LDA predicts that trigonal intermetallic Pd2In3 in P-3m1 (-2.4% uniaxial strain parallel to [0001]) has a mean density of states in a window of roughly ±0.2 eV centred on E_F of 0.309 states/eV per atom. LAK gives full-Heusler VRu2Si (remark: not the ground state) a mean density of states in a window of roughly ±0.2 eV centred on E_F of 0.547 states/eV per atom, a mean Fermi speed of 2.123 10⁵ m/s, a spin polarization near the Fermi level of 99.82 % and a max. atomic spin moment m_s of 1.065 μ_B. vdW-DF2 predicts that rhombohedral La2Ir3Ge (lanthanum iridium germanide) in R-3m has a mean density of states in a window of roughly ±0.2 eV centred on E_F of 0.624 states/eV per atom. SOGGA gives rhombohedral Sc2SbTe in R-3m (fixed Sc2SbSe cell) a mean density of states in a window of roughly ±0.2 eV centred on E_F of 0.432 states/eV per atom, a mean Fermi speed of 5.815 10⁵ m/s, an isotropically averaged Drude plasma energy of 4.813 eV, an intraband plasma frequency ω_p (E ∥ ab) of 4.869 eV, a c-axis Drude plasma frequency of 4.699 eV and a direction-averaged ρλ of 14.49 10⁻¹⁶ Ω m².